Simulation summary

r²SCAN+rVV10 gives the band of the antisymmetric deformation of CH3 bonded to C (2 modes per cell) at the reacting site after the step Si-H* + Si(nPr)Cl3 → Si-Si(nPr)Cl2* + HCl on Si(100)-(2×1):H with one H bonded to each Si of every dimer (in-plane cell area of 1.2 nm²) (remark: the product may have lower forms) a harmonic wave number of the lowest-energy mode in the band of 1483 cm-1 and a ν̃_harm of the band's highest-wavenumber component of 1488 cm-1.
hybrid DFT (HSE06) predicts that a Cd_Si center in α-quartz silica in P3₂21 (total magnetization (μB): 0 for q = 0, 1 for q = -1) (remark: it has rearranged away from the named sites; a lower electronic state was found; such energies were too low in their lab check) has a vertical emission energy for recombination of a conduction band electron with the defect in charge state 0 of 0.20 eV, an E_opt (vertical), electron photoionization to the conduction band from charge -1 of 7.68 eV, a vertical emission energy for radiative hole capture at charge state -1 of 0.14 eV and a vertical optical transition energy for hole ionization at q = 0 of 7.62 eV.
DFT (r2SCAN) gives tantalum nitride in Fm-3m (tensile loading in the [100] direction, uniaxial stress state) (remark: in r2SCAN the structure is unstable, or nearly so, even before it's strained) an energy relative to the unstrained structure at 1% tensile strain of 2.3 meV/atom, an energy relative to the unstrained structure at 2.5% tensile strain of 13.1 meV/atom, an energy relative to the unstrained structure at 5% tensile strain of 45.0 meV/atom, an energy relative to the unstrained structure at 7.5% tensile strain of 85.2 meV/atom, an energy relative to the unstrained structure at 10% tensile strain of 128.5 meV/atom and an energy relative to the unstrained structure at 11.6% tensile strain of 157.1 meV/atom.
transition-state theory on optB88-vdW//r²SCAN+rVV10 predicts that the reaction Ru(PhEt)(Et-chd) → Ru(Et-chd)* + PhEt* (Ru(PhEt)(Et-chd) = (1-ethyl-1,4-cyclohexadiene)(ethylbenzene)ruthenium) on clean (111) surface of platinum (1.07 nm² periodic slab, gas held at 10 Pa) (remark: r2SCAN+rVV10 missed its lab check on sticking probabilities; a higher saddle may lie on the way; an upper limit; its electronic state is in doubt; no saddle was found) has a decadic logarithm of the reaction probability per incident molecule at 250 °C of 0.0.
PBEsol on HSE06 geometries gives a Mn_Si center in 4H-silicon carbide in P6₃mc (4H crystal, hexagonal (h) silicon lattice site, Q = -2, electron spin 5/2, roughly C3v defect geometry) a combined contribution of all carbon atoms to the net spin magnetisation of 0.59 electrons, a combined contribution of all manganese atoms to the net spin magnetisation of 3.93 electrons and a combined contribution of all silicon atoms to the net spin magnetisation of 0.48 electrons.
transition-state theory on r²SCAN+rVV10 predicts that the reaction RuO4 → RuO4* (between the inhibitors) at a full inhibitor layer of 1,2,4-triazole (bound by triazole → C2H2N3* + ½ H2; 5.4 per nm²) on bare Cu(111) (1.48 nm² cell, gas at 10 Pa) (remark: not checked against measurements; a structure isn't fully relaxed; from a constrained structure, not a true saddle; the inhibitors move aside, over an unknown barrier; the top may be a constrained point on the way into the layer; with estimated vibrations) has a common logarithm of the rate coefficient for the reverse process (per second) at 250 °C of -7.7.
transition-state theory on rev-vdW-DF2//r²SCAN+rVV10 gives the etch step (*N)3SiF + H2O(g) → (*N)2SiF(OH) + *NH (H2O breaking the Si-N back bond) on a-Si₃N₄ (NH₂ areal density = 4.3 nm⁻², NH areal density = 4.3 nm⁻²) (attack on the 1.74 Å bond of the Si with pre-reaction bonds to F (1.61 Å) and N (1.74, 1.74, 1.75 Å), in a cell of 1.16 nm²) (remark: r2SCAN+rVV10 missed its lab check on barriers; a lower path may exist; its edge-sharing tetrahedra may be unusually reactive; one patch of a glass that a learned potential made; one site of one small amorphous model; the surface is metastable, as it has a lower form) a log10 of the elementary-step rate per free surface site in s⁻¹ from the gas at p = 1 Torr and T = 25 °C of -23.2, a log10 of the elementary-step rate per free surface site in s⁻¹ from the gas at p = 1 Torr and T = 250 °C of -12.4, a log10 of the elementary-step rate per free surface site in s⁻¹ from the gas at p = 1 Torr and T = 600 °C of -6.5, a log10(k/s⁻¹) for barrier crossing from the adsorbed state at 25 °C of -22.0, a log10(k/s⁻¹) for barrier crossing from the adsorbed state at 250 °C of -7.6 and a log10(k/s⁻¹) for barrier crossing from the adsorbed state at 600 °C of 0.1.
r²SCAN-D4/SMD//B3LYP-D4 gives H₃PO₄-assisted hydrolysis of the Si–N bond in the SiCN cluster model Si(CH₃)₃-NHSiH₃ in aqueous solution (3 additional explicit H₂O, etchant at 1 mol L⁻¹, alternative pathway (associative) rather than the lowest found) (remark: this method missed its lab check; ωB97M-V's Si-N barriers are far below those from measured etch rates) a maximum Gibbs energy rise from the reactants or any minimum to a later transition state at 25 °C of 54.0 kJ/mol.
r²SCAN + Landauer transport gives the interstitially H-doped Σ5 (310)[001] symmetric tilt GB in CsCl-type NiAl (GB solute coverage = 1.29 atoms nm⁻²) (remark: this method missed its lab check on pure metals' clean boundaries) an added area-specific resistance vs. the undoped boundary of 0.020 fΩ m², an area-normalized resistance of 0.595 fΩ m², a mean electron reflectivity of 37.3 % and an area-normalised Landauer conductance, G/A of 0.6274 ×10¹⁵ S/m².
r²SCAN+rVV10//rev-vdW-DF2 predicts that the reaction CH3C(O)CHCCH2* + O* → CH3C(O)CHCCH* + OH* on Mo(321) (remark: the same calculation in rev-vdW-DF2 missed its lab check) has an ETS − EIS, with the reactants adsorbed separately as the initial state of 1.21 eV.
r²SCAN+rVV10 gives a coherently strained V film on bare cubic TaN(100) (remark: this method missed its lab check on wetting; includes a change of the substrate itself; a soft, vacancy-free slab, unlike the real crystal; the slab's layers can slide, which moves energies by 0.2 eV) a layer-resolved formation energy per atom, ML 3, relative to unstrained bulk metal of -0.15 eV.
a collision-limit estimate on ωB97M-V//PBE0-D3(BJ) predicts that the gas-phase reaction BHEt2 → BHEt + Et (remark: not checked against measurements) has a log10(k∞,max/s⁻¹) at 200 °C of -27.0, a log10(k∞,max/s⁻¹) at 300 °C of -18.7 and a log10(k∞,max/s⁻¹) at 400 °C of -13.0.
harmonic transition-state theory on rev-vdW-DF2 predicts that the elementary step CNH₂* + * → CNH* + H* on Co(0001) (remark: this method missed its lab check on barriers) has a log10 k_fwd (s⁻¹) at 200 °C of 1.4, a log10 k_fwd (s⁻¹) at 300 °C of 3.3, a log10 k_fwd (s⁻¹) at 400 °C of 4.6 and a log10 of the backward rate constant in site⁻¹ s⁻¹ at 300 °C and unit coverages of 3.5.
ωB97X-D3(BJ) gives gaseous AuBr3⁺ (doublet, rearranged, cation of: gold tribromide) a d_min(Au–Br) of 2.350 Å.
ωB97M-V//ωB97X-D3(BJ) predicts that Br loss from AlHBr⁺ to give AlH⁺ in the gas phase (remark: not checked against measurements) has an energy change on dissociation at 0 K of 3.76 eV.
DFT (r2SCAN) gives WSi2 in I4/mmm (C11b structure, in biaxial tension in (110), equal strains in the plane, free along its normal) a strain energy Es at biaxial strain ε = 0.8% of 3.2 meV/atom, a strain energy Es at biaxial strain ε = 2% of 19.3 meV/atom, a strain energy Es at biaxial strain ε = 4% of 71.8 meV/atom, a strain energy Es at biaxial strain ε = 6% of 150.8 meV/atom and a strain energy Es at biaxial strain ε = 8% of 250.2 meV/atom.
CCSD(T)//ωB97X-D3(BJ) gives the gas-phase dissociative electron attachment e⁻ + Me-amd → CH3NCNCH3 + CH3⁻ (parent molecule: the neutral radical of the N,N'-dimethylacetamidinato ligand) (remark: not checked against measurements) a thermodynamic energy threshold E_thr at 0 K of 1.06 eV.
LAK on r²SCAN geometries predicts that InAs (F-43m) with Zn on 6.25% of the In sites (1.1×10²¹ cm⁻³) (periodic array of neutral dopants, at the undoped r2SCAN+rVV10 lattice, no spin-orbit coupling) (remark: the same calculation in HSE06 missed its lab check) has a computed ΔEg (undoped host, same hole density, jellium background) of 0.009 eV, an absorption-edge upshift ΔE (undoped host + jellium, same hole concentration p) of 0.541 eV, a m*_opt (undoped host + jellium, same hole concentration) of 0.521 m_0 and an unscreened intraband plasma energy ħω_p of the undoped host cell charged with an equal number of holes in jellium of 1.72 eV.
DFT (r2SCAN) predicts that interstitial H in amorphous In-Zn oxide (In:Zn = 1:3) (charge +1, as a hydroxyl whose O is bonded to Zn at 2.04 Å, Zn at 2.10 Å, In at 2.32 Å, with the next O 2.19 Å from H) (remark: a learned potential made the glass; this method's wavenumbers just missed their lab check) has an O-H stretching frequency in the harmonic approximation of 3641 cm-1, a length of the O–H bond of 0.970 Å and a Bader net charge on hydrogen of 0.56 e.
DFT-PBEsol predicts that Ir on Si's site in TiSi2 in Fddd (with a the shortest axis and c the longest) (remark: not checked against measurements) has a defect formation energy relative to the lowest-energy Ir site at the Ti-rich limit where a native defect becomes spontaneous of 0.00 eV, a defect formation energy relative to the lowest-energy Ir site at the Si-rich limit where a native defect becomes spontaneous of 4.70 eV and a relative formation energy of Ir (most stable site = 0) at chemical potentials midway between the two limits of 2.06 eV.
HSE06 ΔSCF on r²SCAN geometries gives a Zn atom (with a share of the trapped electrons; neighbours O at 2.01, 2.02 and 2.11 Å; nearest metal Zn at 2.54 Å; 2.5 Å from the defect) at an O vacancy holding one H (charge -1; as H on metal; the missing O was bonded to 1 In and 3 Zn; nearest metals Zn at 1.8 Å, Zn at 2.2 Å, In at 2.3 Å, Zn at 2.5 Å and Zn at 3.1 Å) in amorphous In-Zn-O with In:Zn = 1:5 (remark: not checked against measurements; a learned potential made the glass; it may ionize in a larger cell; metals trap two of the electrons, and in HSE06 such forms are almost never as stable as charge +1; without the cell's charged background, about 0.2 eV higher per unit of positive charge) a core-electron binding energy shift ΔCEBE of Zn 2p from the Zn mean in the defect-free film of -0.15 eV.
rev-vdW-DF2//r²SCAN+rVV10 gives the reaction Sc (adatom) + In (top layer) → Sc (top layer) + In (adatom) (incorporation of an adatom) on clean InN(11-20) (1.40 nm² cell) (remark: not checked against measurements) an incorporation energy (negative if favorable) of -3.42 eV.
RPBE//rev-vdW-DF2 predicts that the CCH(O)CHCHCHCH ring adsorbed on Rh(211) (remark: the same calculation in rev-vdW-DF2 missed its lab check) has a formation energy w.r.t. H₂O(g) + CH₄(g) + H₂(g) of 8.64 eV.
DFT (r2SCAN) predicts that an In atom (bonded to 6 O; to 5 O without the defect; 3.64 Å from the defect) at an O vacancy holding one H (charge -1; as H on metal; the missing O was bonded to 3 In; nearest metals Ga at 1.6 Å, In at 2.1 Å, In at 2.1 Å, In at 2.2 Å and In at 3.9 Å) in amorphous mixed oxide of indium, gallium and zinc in the atomic proportions 10:1:1 (remark: such values missed their lab check, which had only other elements; a learned potential made the glass; it may ionize in a larger cell; metals trap two of the electrons, and in HSE06 such forms are almost never as stable as charge +1) has a ¹¹⁵In C_Q of -154 MHz and an asymmetry parameter of the nuclear quadrupole interaction of 0.85.
detailed balance with unit sticking on rev-vdW-DF2 predicts that cod adsorbed on Si-terminated IrSi(011) (axes b < a < c) (cod: 1,5-cyclooctadiene) (remark: this method missed its lab check on binding energies) has a desorption rate constant at 200 °C, log10(k/s⁻¹) of 0.4, a desorption rate constant at 300 °C, log10(k/s⁻¹) of 3.7 and a desorption rate constant at 400 °C, log10(k/s⁻¹) of 6.1.
LDA on r²SCAN+rVV10 geometries predicts that a free-standing (010) slab of monoclinic (P21/c) HfO₂ with 6 cation layers (with 1 NH in place of 1 O per face in a 26 Å² surface unit cell) (remark: not checked against measurements) has a surface energy per unit area (mean of both faces, relative to the crystal and free NH3 and H2O at 0 K) of 2.34 J/m^2, an energy measured from bulk monoclinic (P21/c) and reservoirs of free NH₃ and H₂O at 0 K of 641.3 meV per cation and a reaction energy relative to the bare film per O replaced by NH, with NH₃ consumed and H₂O released (negative if favorable) of 0.998 eV.
r²SCAN with semicore states gives an O atom (bonded to 1 Ga and 2 Zn at 1.84 to 1.97 Å) in amorphous-phase InGaZnO₄ (melt-quench model no. 3, without defects) (remark: such values missed their lab check; a learned potential made the glass) a ¹⁷O quadrupole coupling C_Q (eQV_zz/h) of 5.16 MHz.
ωB97M-V//ωB97X-D3(BJ) predicts that the gas-phase dissociation AsH(tBu)⁻ → As(tBu)⁻ + H (remark: not checked against measurements) has an energy change on dissociation at 0 K of 3.09 eV.
rev-vdW-DF2 gives SiH adsorbed on Ni-terminated δ-Ni₂Si(100) (axes b < a < c) (in-plane cell area 1.05 nm²) (remark: not checked against measurements; lies above a mixture of thinner and denser layers in rev-vdW-DF2) an average formation energy per adsorbate at a coverage of 3.8 nm⁻², relative to gas-phase SiH₄ and H₂ of -0.96 eV and an average formation energy per adsorbate at a coverage of 5.7 nm⁻², relative to gas-phase SiH₄ and H₂ of -0.95 eV.
r²SCAN + Landauer transport gives the fcc Au(111) / fcc Ir(111) junction (listed from the bottom up, matched at 12:13 surface cells, strained by up to 1.5%, each crystal's close-packed rows turned from the last one's by 16°) (remark: this method missed its lab check; an idealized interface) an area-normalized resistance of 0.687 fΩ m², a mean electron reflection probability for incidence from the lower Au of 22.9 %, an average electron reflection coefficient, incident from the top Ir of 65.3 % and an area-normalised Landauer conductance, G/A of 0.6413 ×10¹⁵ S/m².
DFT (r2SCAN) predicts that an In atom (bonded to 5 O; 3.72 Å from the defect) at interstitial H (charge -1; as H on metal; nearest metals Ga at 1.7 Å, In at 2.0 Å, Ga at 2.7 Å, In at 3.3 Å and In at 3.3 Å) in amorphous In-Ga oxide (In:Ga = 1:1) (remark: such values missed their lab check, which had only other elements; a learned potential made the glass; usually not the lowest form at this charge) has a ¹¹⁵In C_Q of 245 MHz and an asymmetry parameter of the nuclear quadrupole interaction of 0.05.
optB88-vdW//rev-vdW-DF2 predicts that adsorbed H atom on F-precovered Ir(111), F precoverage 13.6 × 10¹⁴ cm⁻² (in-plane cell area 1.03 nm²) (remark: the same calculation in rev-vdW-DF2 missed its lab check on clean surfaces) has a formation energy relative to H₂(g) of -0.41 eV and a ΔΔE_ads vs. clean surface (positive = weaker binding) of 0.06 eV.